Task: estimate the r²SCAN result for BaIrGa (space group P4/nmm).
Answer: enthalpy of formation -0.47 eV per atom

Q: What does HSE give for ⅔ F + ⅓ H on Si(111) at +1% strain?
A: The ionization energy I is 6.31 eV and the electron affinity χ is 5.26 eV.

Task: estimate the r²SCAN result for high-temperature tetragonal niobium oxyphosphate.
Answer: net magnetic moment μ 0.00 Bohr magnetons per atom

Q: What does HSE06 defect energies in mass-action equilibrium give for CuScO2 doped to 10^20.05 cm⁻³ with calcium, grown at 1100 °C in 10^0 bar of hydrogen with anion and copper shares of 0.68 and 1 respectively, and subsequently annealed at 875 °C (remark: hydrogen from H2 or its compound with the anion, whichever gives it the lower chemical potential)?
A: The log10 of the free hole concentration p in cm⁻³ is 19.19.

Task: estimate the HSE06 defect energies in mass action result for a 4H-SiC sample with 10^18.8 aluminum impurity atoms per cubic centimeter, grown at an anion share of 1 and a temperature of 2200 °C.
Answer: log10 of the free hole concentration p in cm⁻³ 17.65, log10(compensating charge concentration [cm^-3]) 14.34 and supersaturation expressed as a chemical potential difference -1.31 eV

Task: estimate the r2SCAN+rVV10 result for the (10-13) face of SrPdAs (space group P63/mmc).
Answer: surface energy σ 1.11 J/m^2

Q: What does HSE06+D3 give for I-Cu2WS4 (space group I-42m)?
A: The net magnetic moment μ is 0.00 Bohr magnetons per atom.

Task: estimate the RPBE adsorption energies and vibrations in a desorption rate by detailed balance result for Pt3Sn/Pt(111) at +1.8% strain, 160 °C.
Answer: desorption temperature T_des 331 K

Q: What does r2SCAN give for Au(100)|MgO|MnO|MnO at −1.5% strain?
A: The surface work function is 3.74 eV, the ordering energy is -13.8 meV, the film stress × thickness is -1.89 N/m and the ideal work of separation is 1.93 J/m^2.

Task: estimate the r²SCAN result for ZnBeS2 (space group Pna21).
Answer: enthalpy of formation -1.09 eV per atom

Task: estimate the DD-r2SCANH with spin-orbit coupling result for Ca2Mg2CuP3 (space group P63/mmc).
Answer: theoretical bandgap energy 1.28 eV

Task: estimate the r²SCAN result for ThUTe2 (space group P4/mmm).
Answer: net magnetic moment μ 0.00 Bohr magnetons per atom

Task: estimate the r²SCAN result for Cs2SiTeSe2 (space group C2/m).
Answer: enthalpy of formation -1.06 eV per atom

Q: What does PBEsol give for Al2O3: the α-Al2O3(0001) surface with 2 F and 2 H added, structure e4a042?
A: The energy relative to the initial configuration is 1.46 eV.

Q: What does r2SCAN+D4 give for the (010) face of yttrium chloride (space group Cmcm)?
A: The E_vac − E_VBM is 7.91 eV.

Q: What does PET-MAD corrected by r2SCAN, by classical dynamics give for HT-K2LiAlF6 (remark: an upper limit)?
A: The log Dtr (or upper bound) for F in the ideal lattice from DFT-corrected MLIP MD at T = 800 K is -8.38 cm²/s and the log₁₀ σ_F (ionic, 800 K, perfect crystal, value or upper limit) is -3.36 log₁₀ of S/cm.

Task: estimate the vdW-DF3-opt2 result for PdS6Cl2 (space group P21/c).
Answer: calculated density 2.49 g/cm^3 and energy above the lowest-energy combination of other phases 37 meV per atom

Q: What does r²SCAN give for LaRhBi (space group Pnma)?
A: The enthalpy of formation is -0.86 eV per atom.

Q: What does r²SCAN give for the (001) face of Pt5GaP (space group P4/mmm) (alternative termination)?
A: The surface energy σ is 1.53 J/m^2.

Task: estimate the GGA-PBE result for the (100) face of L10 PtCd.
Answer: surface energy σ 1.11 J/m^2

Q: What does HSE06, with the vacuum from r2SCAN+rVV10 give for the (001) face of Cs3Cd2Cl7 (space group I4/mmm)?
A: The HSE06-calculated ionization energy (IE) is 6.60 eV and the E_vac − E_CBM (HSE06, most stable face) is 2.73 eV.

Task: estimate the HSE result for Zr2Br6Cl (space group C2/m).
Answer: theoretical Eg^dir 1.34 eV

Task: estimate the r2SCAN+rVV10 result for a silver interstitial defect (Ag_i) in Cd2Ge5Se12 (space group I-4).
Answer: Ag binding energy (one added atom) -0.73 eV, change in cell volume induced by one extra silver atom 26.5 Å^3 and change in the cell's net magnetic moment due to a single silver interstitial 0.86 Bohr magnetons

Q: What does GGA-PBEsol give for LaZrBi (space group I4/mmm) (remark: the magnetic order is undecided)?
A: The net magnetic moment μ is 0.09 Bohr magnetons per atom.